Calculated properties

According to HSE06 hybrid DFT, Cr on La's site in hexagonal La2O3 [P-3m1] (charge -2, spin 5/2, about C1 symmetry, nucleus: Cr with 2 O at 2.03 Å, part of the defect and with the most spin) (remark: not checked against measurements; this charge is never the stable one; the ground state is unsure) has a C_Q(⁵³Cr) of 31.1 MHz and an EFG asymmetry (V_xx − V_yy)/V_zz of 0.58.
At the DD-PBE0 on HSE06 geometries level, Au_Si–Cr_i in c-elemental silicon (charge 0, spin 3/2, about C3v symmetry, nucleus: Cr with 9 Si at 2.51 to 2.75 Å and 1 Au at 2.61 Å, part of the defect and with the most spin) (remark: not checked against measurements; may be spin-contaminated; sensitive to the k-mesh) shows a C_Q(⁵³Cr) of 6.89 MHz.